Calculated properties

## LiZrRhSn (F-43m), -1.5% biaxial strain in the (001) plane
r²SCAN results
density: 8.056 g/cm³
mean distance to the closest neighbouring atom: 2.777 Å
minimum first-shell distance around Sn: 2.777 Å
distance from Sn to its farthest first-shell neighbor: 2.777 Å
lattice strain Δd/d$_0$ of the (001) planes: 1.640 %

## monoclinic Ca1 O4 Pb1 Rb2 (P2/m)
r²SCAN results
density: 5.939 g/cm³
mean distance to the closest neighbouring atom: 2.396 Å
lattice parameter along the a axis: 5.974 Å
lattice parameter b: 3.494 Å
cell length c: 6.759 Å
β (conventional cell): 107.1 degrees

## ordered Zr$_{0.5}$Ti$_{0.5}$AuAl (C2/m)
r²SCAN results
density: 9.377 g/cm³
mean distance to the closest neighbouring atom: 2.691 Å
average bond length from Ti to its 14 closest atoms: 2.944 Å
average bond length from Zr to its 14 closest atoms: 3.042 Å

## In$_2$Ga$_2$YLa (P$\bar{3}$m1)
PBEsol results
density: 7.036 g/cm³
mean distance to the closest neighbouring atom: 2.860 Å
lattice parameter along the a axis: 4.636 Å
cell length c: 7.569 Å
⟨d$_{NN}$⟩ (Ga site, 3-fold coordination): 2.699 Å

## CuSr$_6$N (C2/m)
r²SCAN results
density: 3.182 g/cm³
mean distance to the closest neighbouring atom: 2.700 Å
lattice parameter along the a axis: 7.297 Å
lattice parameter b: 12.64 Å
cell length c: 7.139 Å
β (conventional cell): 106.9 degrees

## AgSc$_2$Mg (Fm$\bar{3}$m)
r²SCAN results
density: 4.329 g/cm³
mean distance to the closest neighbouring atom: 3.024 Å
lattice parameter along the a axis: 6.985 Å
⟨d$_{NN}$⟩ (Sc site, 8-fold coordination): 3.024 Å

## Ti$_2$SrN$_3$ (Immm)
r²SCAN results
density: 4.982 g/cm³
mean distance to the closest neighbouring atom: 2.104 Å
lattice parameter along the a axis: 3.455 Å
lattice parameter b: 4.188 Å
cell length c: 10.38 Å
⟨d$_{NN}$⟩ (Sr site, 8-fold coordination): 2.749 Å

## GaSeCl (P2$_1$/m)
r²SCAN+D3(BJ) results
density: 3.911 g/cm³
mean distance to the closest neighbouring atom: 2.235 Å
lattice parameter along the a axis: 5.492 Å
lattice parameter b: 3.796 Å
cell length c: 7.500 Å
β (conventional cell): 90.75 degrees
experimental value: GaSeCl (phase not stated): density = 3.54 g/cm³

## lead pyroantimonate (Pb$_2$Sb$_2$O$_7$) (Imma)
HSE06 results
density: 8.345 g/cm³
mean distance to the closest neighbouring atom: 2.059 Å
lattice parameter along the a axis: 7.488 Å
lattice parameter b: 10.44 Å
cell length c: 7.837 Å
⟨d$_{NN}$⟩ (Pb site, 8-fold coordination): 2.680 Å

## RuTiWV (F$\bar{4}$3m)
r²SCAN results
density: 10.97 g/cm³
mean distance to the closest neighbouring atom: 2.662 Å
lattice parameter along the a axis: 6.148 Å
⟨d$_{NN}$⟩ (Ti site, 8-fold coordination): 2.662 Å

## ringwoodite (dimagnesium silicate), -1.2% biaxial strain in the (001) plane
r²SCAN results
density: 3.625 g/cm³
mean distance to the closest neighbouring atom: 1.767 Å
minimum first-shell distance around Mg: 2.039 Å
distance from Mg to its farthest first-shell neighbor: 2.075 Å
lattice strain Δd/d$_0$ of the (001) planes: 0.816 %
experimental value: unstrained Mg2SiO4 (γ, ringwoodite, spinel, Fd-3m): density = 3.559 g/cm³ (298 K)

## ZrMoSiGe (Pmm2)
PBEsol results
density: 7.189 g/cm³
mean distance to the closest neighbouring atom: 2.629 Å
lattice parameter along the a axis: 3.066 Å
lattice parameter b: 8.158 Å
cell length c: 5.318 Å
⟨d$_{NN}$⟩ (Zr site, 12-fold coordination): 2.949 Å

## SrGeSO6 (P312)
r²SCAN results
density: 4.529 g/cm³
mean distance to the closest neighbouring atom: 1.795 Å
lattice parameter along the a axis: 4.753 Å
cell length c: 5.402 Å
⟨d$_{NN}$⟩ (S site, 6-fold coordination): 1.682 Å

## CoRuCaSi$_2$ (I$\bar{4}$m2)
r²SCAN results
density: 5.350 g/cm³
mean distance to the closest neighbouring atom: 2.478 Å
lattice parameter along the a axis: 4.027 Å
cell length c: 9.807 Å
⟨d$_{NN}$⟩ (Co site, 4-fold coordination): 2.313 Å

## AlAuIrZr (F$\bar{4}$3m)
PBEsol results
density: 12.60 g/cm³
mean distance to the closest neighbouring atom: 2.790 Å
lattice parameter along the a axis: 6.444 Å
⟨d$_{NN}$⟩ (Au site, 8-fold coordination): 2.790 Å

## Sr2GaSi (Amm2)
r²SCAN results
density: 3.853 g/cm³
mean distance to the closest neighbouring atom: 2.937 Å
lattice parameter along the a axis: 4.229 Å
lattice parameter b: 4.714 Å
cell length c: 11.80 Å
⟨d$_{NN}$⟩ (Ga site, 2-fold coordination): 2.577 Å

## Bi$_3$SbNb$_4$O$_{16}$ (P1)
r²SCAN results
density: 6.895 g/cm³
mean distance to the closest neighbouring atom: 1.957 Å
lattice parameter along the a axis: 5.530 Å
lattice parameter b: 7.652 Å
cell length c: 8.031 Å
average bond length from Bi to its 6 closest atoms: 2.418 Å

## Hg$_3$S$_2$Se (P31m)
r²SCAN results
density: 7.581 g/cm³
mean distance to the closest neighbouring atom: 2.583 Å
lattice parameter along the a axis: 7.362 Å
cell length c: 6.952 Å
⟨d$_{NN}$⟩ (Hg site, 4-fold coordination): 2.605 Å

## Pb$_3$Sr$_2$GeSb$_3$As (Cm)
r²SCAN results
density: 6.696 g/cm³
mean distance to the closest neighbouring atom: 2.939 Å
lattice parameter along the a axis: 19.11 Å
lattice parameter b: 4.446 Å
cell length c: 7.712 Å
β (conventional cell): 97.64 degrees

## Al$_2$SiS (I$\bar{4}$2d)
r²SCAN results
density: 2.196 g/cm³
mean distance to the closest neighbouring atom: 2.406 Å
lattice parameter along the a axis: 5.539 Å
cell length c: 11.25 Å
⟨d$_{NN}$⟩ (S site, 4-fold coordination): 2.420 Å

## ordered Cd$_{0.6}$Mg$_{0.4}$Te (R3m)
r²SCAN results
density: 4.903 g/cm³
mean distance to the closest neighbouring atom: 2.818 Å
lattice parameter along the a axis: 4.614 Å
cell length c: 56.42 Å
⟨d$_{NN}$⟩ (Mg site, 4-fold coordination): 2.808 Å

## KErPo2 (P63/mmc)
PBEsol results
density: 7.002 g/cm³
mean distance to the closest neighbouring atom: 3.250 Å
lattice parameter along the a axis: 4.544 Å
cell length c: 16.56 Å
⟨d$_{NN}$⟩ (Er site, 6-fold coordination): 3.147 Å

## BeHg$_3$Se$_2$Te$_2$ (Pmm2)
PBEsol results
density: 7.576 g/cm³
mean distance to the closest neighbouring atom: 2.529 Å
lattice parameter along the a axis: 4.244 Å
lattice parameter b: 8.644 Å
cell length c: 6.118 Å
⟨d$_{NN}$⟩ (Be site, 4-fold coordination): 2.400 Å

## Hf$_4$AsN$_2$S (P$\bar{6}$m2)
r²SCAN results
density: 11.93 g/cm³
mean distance to the closest neighbouring atom: 2.372 Å
lattice parameter along the a axis: 3.377 Å
cell length c: 11.97 Å
⟨d$_{NN}$⟩ (As site, 6-fold coordination): 2.695 Å